First-principles data

compound, space group, system, theory, remark, result
orthorhombic Al6CdZn2W3, Fmmm, -, r2SCAN, -, density of states within about 0.4 eV of the Fermi energy 0.094 states/eV per atom
TiMo2Al9, Fmmm, -, vdW-DF3-opt1, -, density of states within about 0.4 eV of the Fermi energy 0.384 states/eV per atom
monoclinic GaPt2Fe2, C2/m, -, r2SCAN, -, density of states within about 0.4 eV of the Fermi energy 0.568 states/eV per atom; spin polarisation near the Fermi level -40.33 %; highest phonon frequency at q = 0 for the cell used in the calculation 234.8 cm^-1; maximum site-projected spin moment 3.138 Bohr magnetons
monoclinic Y3GeSe2, C2/m, -, r2SCAN, -, density of states within about 0.4 eV of the Fermi energy 0.295 states/eV per atom; highest phonon frequency at q = 0 for the cell used in the calculation 215.9 cm^-1
Ni2InSn, P4/mmm, -, MS-B86bl, -, density of states within about 0.4 eV of the Fermi energy 0.355 states/eV per atom
CuHgAl4, P4/mmm, -, r2SCAN, -, density of states within about 0.4 eV of the Fermi energy 0.271 states/eV per atom; highest phonon frequency at q = 0 for the cell used in the calculation 350.5 cm^-1
monoclinic Cu3Rh2IrMg6, C2/m, 3 GPa, HSE06, -, density of states within about 0.4 eV of the Fermi energy 0.263 states/eV per atom
hcp Sc, P6_3/mmc, -, TPSS, -, density of states within about 0.4 eV of the Fermi energy 1.706 states/eV per atom
trigonal HfMnSb2, P-3m1, -, AM05, -, density of states within about 0.4 eV of the Fermi energy 0.558 states/eV per atom; spin polarisation near the Fermi level -2.96 %; maximum site-projected spin moment 3.648 Bohr magnetons
tetragonal GaIrCa2N, P4/mmm, -, rMS-RPBEl, -, density of states within about 0.4 eV of the Fermi energy 0.455 states/eV per atom
Pd2In, P-1, -, HSEsol, -, density of states within about 0.4 eV of the Fermi energy 0.242 states/eV per atom
monoclinic Ca4TeSBr2, P2/m, -, PBEsol, -, density of states within about 0.4 eV of the Fermi energy 0.465 states/eV per atom; GH 21.76 GPa; Young's modulus (Voigt–Reuss–Hill average) 54.40 GPa; highest phonon frequency at q = 0 for the cell used in the calculation 257.9 cm^-1; Poisson's ratio νH in the Hill approximation 0.250; polycrystalline longitudinal elastic wave velocity vl 4.150 km/s
monoclinic Sr4PN3, Cm, -, r2SCAN, -, density of states within about 0.4 eV of the Fermi energy 0.522 states/eV per atom; highest phonon frequency at q = 0 for the cell used in the calculation 1542 cm^-1
tetragonal ordered Hf2.5Ti0.5Sn, I4/mmm, -, LDA, -, density of states within about 0.4 eV of the Fermi energy 1.129 states/eV per atom
monoclinic ordered WAl0.5Ga0.5S4, Cm, [010]–[100] shear strain: +6.75%, LDA, -, density of states within about 0.4 eV of the Fermi energy 0.220 states/eV per atom; energy relative to the unstrained structure 13.20 meV/atom; τ_shear 3.556 GPa
orthorhombic ordered BaZn0.25Cd0.75Sn, Imm2, -, SOGGA, -, density of states within about 0.4 eV of the Fermi energy 0.388 states/eV per atom
trigonal Zr5HfC3N3, P3m1, cell parameters taken from HfNb5C3N3, AM05, -, density of states within about 0.4 eV of the Fermi energy 0.241 states/eV per atom
Ru2CuAl3, P4/mmm, -, r2SCAN, -, density of states within about 0.4 eV of the Fermi energy 0.362 states/eV per atom; highest phonon frequency at q = 0 for the cell used in the calculation 401.9 cm^-1
tetragonal Ag2CaSe4, I4_1/a, -, r²SCAN+SOC, "doubtful: the average over energy may be far from the value at the Fermi level itself, and can even change the other way", density of states within about 0.4 eV of the Fermi energy 0.286 states/eV per atom
monoclinic In3Sc2Mg, P2/m, -, r²SCAN+D3(BJ)-ATM, -, density of states within about 0.4 eV of the Fermi energy 0.576 states/eV per atom
orthorhombic Co2YSiAs, Fmm2, -, PBEsol+SOC, -, density of states within about 0.4 eV of the Fermi energy 0.646 states/eV per atom; maximum site-projected spin moment 0.552 Bohr magnetons; maximum absolute local orbital moment 0.029 Bohr magnetons
orthorhombic GaIn2Co3Sc6, Cmmm, -, optB88-vdW, -, density of states within about 0.4 eV of the Fermi energy 0.596 states/eV per atom; spin polarisation near the Fermi level 1.95 %; maximum site-projected spin moment 0.755 Bohr magnetons
monoclinic SnHgCu2Se2Te2, C2, -, PBEsol, -, density of states within about 0.4 eV of the Fermi energy 0.154 states/eV per atom; GH 19.97 GPa; Young's modulus (Voigt–Reuss–Hill average) 53.60 GPa; Poisson's ratio νH in the Hill approximation 0.342; polycrystalline longitudinal elastic wave velocity vl 3.527 km/s; polycrystalline transverse sound velocity 1.729 km/s
rhombohedral W3NbO8, R3m, -, r²SCAN+D3(BJ), -, density of states within about 0.4 eV of the Fermi energy 0.120 states/eV per atom; highest phonon frequency at q = 0 for the cell used in the calculation 741.5 cm^-1
Ru3ZnGe2, P4/mmm, -, r2SCAN, -, density of states within about 0.4 eV of the Fermi energy 0.626 states/eV per atom; highest phonon frequency at q = 0 for the cell used in the calculation 259.5 cm^-1
TiMnAl2, P4/mmm, -, r2SCAN, -, density of states within about 0.4 eV of the Fermi energy 0.678 states/eV per atom; spin polarisation near the Fermi level -23.38 %; maximum site-projected spin moment 3.224 Bohr magnetons
Ca2Fe4B4ON, Cmmm, -, HSE06, -, density of states within about 0.4 eV of the Fermi energy 0.256 states/eV per atom; spin polarisation near the Fermi level -26.98 %; maximum site-projected spin moment 2.583 Bohr magnetons
tetragonal Au4Ti, I4/m, -, r²SCAN+rVV10, -, density of states within about 0.4 eV of the Fermi energy 0.707 states/eV per atom
orthorhombic Cu2Ca3O5, Immm, -, LDA+SOC, -, density of states within about 0.4 eV of the Fermi energy 0.194 states/eV per atom
MgRuO4Cl, C2/m, -, r2SCAN, -, density of states within about 0.4 eV of the Fermi energy 0.376 states/eV per atom; spin polarisation near the Fermi level 88.46 %; highest phonon frequency at q = 0 for the cell used in the calculation 931.7 cm^-1; maximum site-projected spin moment 0.449 Bohr magnetons
tetragonal AlCuPt2, P4/mbm, cell parameters taken from Pt2PdAl, AM05, -, density of states within about 0.4 eV of the Fermi energy 0.391 states/eV per atom
cubic FeLa3O, Pm-3m, -, PBEsol+SOC, -, density of states within about 0.4 eV of the Fermi energy 1.320 states/eV per atom; maximum site-projected spin moment 2.913 Bohr magnetons; maximum absolute local orbital moment 0.104 Bohr magnetons